DFT results

Q: What does HSE give for Mn on Al's site in rhombohedral LaAlO3 (R-3c) (remark: this charge state isn't settled)?
A: The distance between Mn and its nearest neighbor O in the -1 charge state is 2.05 Å and the Mn displacement from the ideal lattice site, charge state -1 is 0.00 Å.